Calculated properties

When polar orthorhombic (Pca21) Hf0.5Zr0.5O2 with Gd on 6.25% of the cation sites and compensating vacancies on 1.56% of the O sites ((111) film at +2% biaxial strain, one quasi-random Hf15Zr15Gd2O63 cell, single domain, axis 1 the long one and 3 along the polarization as counted from fluorite) is calculated with r2SCAN+rVV10 (remark: not checked against measurements), the elastic constant C44 is 79 GPa, the elastic constant C55 is 60 GPa and the elastic constant C66 is 98 GPa. When polar orthorhombic (Pca21) Hf0.5Zr0.5O2 with La on 12.5% of the cation sites and Ta on 12.5% of the cation sites (stress-free, one quasi-random Hf12Zr12La4Ta4O64 cell, single domain, axis 1 the long one and 3 along the polarization as counted from fluorite) is calculated with GGA-PBEsol (remark: not checked against measurements; the polar phase is strongly distorted), the elastic constant C44 is 58 GPa, the elastic constant C55 is 27 GPa and the elastic constant C66 is 66 GPa. We ran r²SCAN on magnesium-doped ZrO$_{2}$ in the polar Pca2_1 phase, Mg on 3.12% of cation sites with compensating V_O on 1.56% of O sites (Zr$_{31}$MgO$_{63}$ SQS (one configuration), (111) film, in-plane strain -1% biaxial, single domain, long axis labelled 1, polarization axis labelled 3 with its sense taken from the fluorite parent) (remark: not checked against measurements) and found that its elastic constant C44 is 82 GPa, its elastic constant C55 is 79 GPa and its elastic constant C66 is 115 GPa. We ran GGA-PBEsol on orthorhombic (oIII, Pca2_1) Hf$_{0.5}$Zr$_{0.5}$O$_{2}$ with 1.56% of its oxygen sites left vacant without charge compensation (Hf$_{16}$Zr$_{16}$O$_{63}$ SQS (one configuration), (111) film, in-plane strain +2% biaxial, single domain, long axis labelled 1, polarization axis labelled 3 with its sense taken from the fluorite parent) (remark: not checked against measurements) and found that its elastic constant C44 is 80 GPa, its elastic constant C55 is 70 GPa and its elastic constant C66 is 111 GPa. We ran DFT-LDA on polar orthorhombic (Pca21) ZrO2 with Ni on 3.12% of the cation sites and compensating vacancies on 1.56% of the O sites (stress-free, one quasi-random Zr31NiO63 cell, single domain, axis 1 the long one and 3 along the polarization as counted from fluorite) (remark: not checked against measurements) and found that its elastic constant C44 is 80 GPa, its elastic constant C55 is 85 GPa and its elastic constant C66 is 117 GPa. We ran GGA-PBEsol on polar orthorhombic (Pca21) Hf0.5Zr0.5O2 with Y on 12.5% of the cation sites and W on 6.25% of the cation sites (stress-free, one quasi-random Hf13Zr13Y4W2O64 cell, single domain, axis 1 the long one and 3 along the polarization as counted from fluorite) (remark: not checked against measurements) and found that its elastic constant C44 is 78 GPa, its elastic constant C55 is 72 GPa and its elastic constant C66 is 107 GPa. We ran GGA-PBEsol on polar orthorhombic (Pca21) HfO2 with Si on 6.25% of the cation sites ((001) film at +1% biaxial strain, one quasi-random Hf30Si2O64 cell, single domain, axis 1 the long one and 3 along the polarization as counted from fluorite) (remark: not checked against measurements; the polar phase is strongly distorted) and found that its elastic constant C44 is 78 GPa, its elastic constant C55 is 36 GPa and its elastic constant C66 is 79 GPa. When Al,F-codoped polar orthorhombic Hf$_{0.5}$Zr$_{0.5}$O$_{2}$ (Pca2₁) with Al on 12.5% of cation sites and F on 6.25% of anion sites (no applied stress, random alloy modelled by one Hf$_{14}$Zr$_{14}$Al$_{4}$O$_{60}$F$_{4}$ SQS, single-domain, axis convention: 1 the longest axis, 3 parallel to P on the fluorite-referenced branch) is calculated with r2SCAN+rVV10 (remark: not checked against measurements; a more distorted form of the stress-free polar phase is lower), the elastic constant C44 is 80 GPa, the elastic constant C55 is 51 GPa and the elastic constant C66 is 95 GPa. We ran r2SCAN+rVV10 on polar orthorhombic (Pca21) Hf0.5Zr0.5O2 with Be on 3.12% of the cation sites and compensating vacancies on 1.56% of the O sites ((001) film at +2% biaxial strain, one quasi-random Zr16Hf15BeO63 cell, single domain, axis 1 the long one and 3 along the polarization as counted from fluorite) (remark: not checked against measurements) and found that its elastic constant C44 is 81 GPa, its elastic constant C55 is 65 GPa and its elastic constant C66 is 96 GPa. When polar orthorhombic (Pca21) HfO2 with Ce on 18.8% of the cation sites (stress-free, one quasi-random Hf26Ce6O64 cell, single domain, axis 1 the long one and 3 along the polarization as counted from fluorite) is calculated with r²SCAN (remark: not checked against measurements), the elastic constant C44 is 84 GPa, the elastic constant C55 is 74 GPa and the elastic constant C66 is 109 GPa. We ran HSE on polar orthorhombic (Pca21) ZrO2 with Gd on 12.5% of the cation sites, Ti on 6.25% of the cation sites and compensating vacancies on 3.12% of the O sites (stress-free, one quasi-random Zr26Gd4Ti2O62 cell, single domain, axis 1 the long one and 3 along the polarization as counted from fluorite) (remark: not checked against measurements; the polar phase is strongly distorted) and found that its elastic constant C44 is 72 GPa, its elastic constant C55 is 61 GPa and its elastic constant C66 is 81 GPa. We ran GGA-PBEsol on cerium-doped HfO$_{2}$ in the polar Pca2_1 phase, Ce on 12.5% of cation sites (Hf$_{28}$Ce$_{4}$O$_{64}$ SQS (one configuration), (111) film, in-plane strain 0% biaxial, single domain, long axis labelled 1, polarization axis labelled 3 with its sense taken from the fluorite parent) (remark: not checked against measurements) and found that its elastic constant C44 is 84 GPa, its elastic constant C55 is 80 GPa and its elastic constant C66 is 116 GPa. We ran GGA-PBEsol on polar orthorhombic (Pca21) HfO2 with Ti on 6.25% of the cation sites ((111) film at -3% biaxial strain, one quasi-random Hf30Ti2O64 cell, single domain, axis 1 the long one and 3 along the polarization as counted from fluorite) (remark: not checked against measurements) and found that its elastic constant C44 is 92 GPa, its elastic constant C55 is 102 GPa and its elastic constant C66 is 144 GPa. When polar orthorhombic (Pca21) ZrO2 with Gd on 12.5% of the cation sites, Si on 6.25% of the cation sites and compensating vacancies on 3.12% of the O sites (stress-free, one quasi-random Zr26Gd4Si2O62 cell, single domain, axis 1 the long one and 3 along the polarization as counted from fluorite) is calculated with GGA-PBEsol (remark: not checked against measurements; the polar phase is strongly distorted), the elastic constant C44 is 53 GPa, the elastic constant C55 is 55 GPa and the elastic constant C66 is 81 GPa. We ran r²SCAN on strontium-doped Hf$_{0.5}$Zr$_{0.5}$O$_{2}$ in the polar Pca2_1 phase, Sr on 3.12% of cation sites with compensating V_O on 1.56% of O sites (no applied stress, random alloy modelled by one Zr$_{16}$Hf$_{15}$SrO$_{63}$ SQS, single-domain, axis convention: 1 the longest axis, 3 parallel to P on the fluorite-referenced branch) (remark: not checked against measurements) and found that its elastic constant C44 is 87 GPa, its elastic constant C55 is 80 GPa and its elastic constant C66 is 115 GPa. We ran r2SCAN+rVV10 on lanthanum-doped Hf$_{0.5}$Zr$_{0.5}$O$_{2}$ in the polar Pca2_1 phase, La on 6.25% of cation sites with compensating V_O on 1.56% of O sites (Hf$_{15}$Zr$_{15}$La$_{2}$O$_{63}$ SQS (one configuration), (001) film, in-plane strain 0% biaxial, single domain, long axis labelled 1, polarization axis labelled 3 with its sense taken from the fluorite parent) (remark: not checked against measurements) and found that its elastic constant C44 is 87 GPa, its elastic constant C55 is 81 GPa and its elastic constant C66 is 114 GPa.